Computed values

melt-quenched amorphous InGaZnO₄ (quench rate 270 K/ps), O vacancy holding one H (charge 0; as H on metal; the missing O was bonded to 2 In and 1 Ga; nearest metals In at 2.0 Å, In at 2.1 Å, Ga at 2.2 Å, Ga at 3.4 Å and In at 3.5 Å) | r²SCAN (remark: not checked against measurements; a learned potential made the glass; the structure isn't a minimum in HSE06; this form is never the stable one in HSE06) | standard deviation of the complete electron paramagnetic resonance line shape from hyperfine coupling to indium, gallium and hydrogen nuclei 307.5 mT | rms width of the whole ESR spectrum from In, Ga and H hyperfine coupling with the dominant nucleus omitted 82.7 mT | spin delocalization (participation ratio, fraction of the ~170-atom cell) 0.056
amorphous indium gallium zinc oxide with an atomic ratio of In:Ga:Zn = 4:1:1, O vacancy (charge +1; the missing O was bonded to 2 In, 1 Ga and 1 Zn; nearest metals Zn at 1.9 Å, Ga at 2.0 Å, In at 2.5 Å, In at 2.7 Å and Ga at 3.2 Å) | r²SCAN (remark: not checked against measurements; a learned potential made the glass; the structure isn't a minimum in HSE06; this form is never the stable one in HSE06) | standard deviation of the complete electron paramagnetic resonance line shape from hyperfine coupling to indium, gallium and hydrogen nuclei 46.1 mT | rms width of the whole ESR spectrum from In, Ga and H hyperfine coupling with the dominant nucleus omitted 7.7 mT | spin delocalization (participation ratio, fraction of the ~170-atom cell) 0.048
amorphous Ga-Zn oxide (Ga:Zn = 1:2), O vacancy holding one H (charge 0; as H on metal; the missing O was bonded to 1 Ga and 3 Zn; nearest metals Ga at 2.0 Å, Zn at 2.0 Å, Zn at 2.3 Å, Zn at 2.4 Å and Ga at 3.6 Å) | HSE06 on r²SCAN geometries (remark: not checked against measurements; a learned potential made the glass; this form is never the stable one in HSE06) | standard deviation of the complete electron paramagnetic resonance line shape from hyperfine coupling to indium, gallium and hydrogen nuclei 1.8 mT | rms width of the whole ESR spectrum from In, Ga and H hyperfine coupling with the dominant nucleus omitted 1.2 mT | spin delocalization (participation ratio, fraction of the ~160-atom cell) 0.037